First-principles data

Compound	Space group	measured	Functional	Calculated density [g cm⁻³]	Average distance from each atom to its closest neighbor [angstrom]	Lattice constant a [angstrom]	Lattice parameter b [angstrom]	c lattice constant [angstrom]	Average Co-site bond length (10 nearest neighbors) [angstrom]
CoSi	Pnma, orthorhombic	CoSi (cubic, P213): density 6.65 g/cm³	PBE	6.201	2.281	5.331	2.915	5.999	2.501